Calculated properties

Q: What does LDA give for Hf₃TiN₄ [Pm-3m] (remark: doubtful: it includes the strain energy of another functional's geometry)?
A: The excess enthalpy over a mechanical mixture of Fm-3m HfN and Fm-3m TiN is 21.12 meV/atom.

Task: estimate the PBE result for Hf₂TiN₃ [Immm] (remark: doubtful: it includes the strain energy of another functional's geometry).
Answer: excess enthalpy over a mechanical mixture of Fm-3m HfN and Fm-3m TiN 2.259 meV/atom